Calculated properties

formula, symmetry, system, theory, remark, surface energy [J/m^2]
orthorhombic SbOCl2(130) surface, "Fddd, orthorhombic", -, r²SCAN+rVV10, -, 0.21
NaCuO2, Amm2, (102) surface, r²SCAN+U, may be polar, 0.52
triclinic RbCs3Te3S3(10-1) surface, "P1, triclinic", -, r²SCAN+rVV10, -, 0.27
orthorhombic NiHf3O(023) surface, "Cmcm, orthorhombic", without spin polarization, r2SCAN meta-GGA, -, 2.05
Al2SiTe, I-42d, (101) surface, r2SCAN meta-GGA, may be polar, 0.82
tetragonal BeSiS3(201) surface, "P42/mnm, tetragonal", -, r2SCAN meta-GGA, perhaps lowered by a distortion, 0.30
rhombohedral Bi2SnMg4Ca(10-11) surface, "R-3m, rhombohedral", -, r2SCAN meta-GGA, -, 0.62
Sc2O2S, P63/mmc, (10-10) surface, r2SCAN meta-GGA, -, 0.93
Be4Pd2Se5S, P-4m2, (001) surface, r2SCAN meta-GGA, may be polar, 0.74
orthorhombic AlCs8O4(100) surface, "Ibam, orthorhombic", -, r2SCAN meta-GGA, -, 0.08
monoclinic TlSb3S5(010) surface, "P21/c, monoclinic", -, r²SCAN+rVV10, -, 0.33
KNaMg2H2F4, Immm, (100) surface, r2SCAN meta-GGA, -, 0.50
tetragonal Tc3W(210) surface, "P42/mmc, tetragonal", -, r2SCAN meta-GGA, -, 3.14
orthorhombic RhPtLiO4(103) surface, "Imma, orthorhombic", -, r2SCAN meta-GGA, may be polar, 1.58
rhombohedral YGe2Si6O(0001) surface, "R-3m, rhombohedral", -, r2SCAN meta-GGA, -, 1.10
monoclinic SnTiO4(510) surface, "Pc, monoclinic", -, r2SCAN meta-GGA, -, 1.31
rhombohedral Ga2Ti5C3(0001) surface, "R-3m, rhombohedral", -, r2SCAN meta-GGA, -, 2.22
tetragonal WNb4Si3(310) surface, "I4/mcm, tetragonal", -, r2SCAN meta-GGA, -, 2.58
tetragonal Al2Co4MnSc(103) surface, "I41/amd, tetragonal", -, r2SCAN meta-GGA, -, 2.23
Ag3CdIn4, P1, (001) surface, r²SCAN+rVV10, perhaps lowered by a distortion, 0.63
monoclinic PtNiO3(011) surface, "P21/c, monoclinic", -, r2SCAN meta-GGA, may be polar, 1.61
tetragonal Ta3Ge(310) surface, "I-4, tetragonal", -, r2SCAN meta-GGA, -, 2.48
rhombohedral PtNiS2Cl2(0001) surface, "R-3m, rhombohedral", -, r²SCAN+rVV10, -, 0.14
In3AlTi2Se10, Cm, (001) surface, r²SCAN+rVV10, -, 0.32